Computed values

We ran r2SCAN ΔSCF on an As dopant on a Te site (As_Te) in zinc-blende CdTe (F-43m) (charge -1, atom: Te with 4 Cd at 2.82 to 2.89 Å, 4.6 Å from the defect) (remark: such values missed their lab check, which had only other elements) and found that its ΔE_B(Te 3d) relative to the perfect crystal is -0.31 eV, its initial-state term of ΔE_B(Te 3d) (defective minus perfect crystal) is -0.30 eV and its final-state term of the Te 3d CLS (referenced to the defect-free bulk) is -0.01 eV.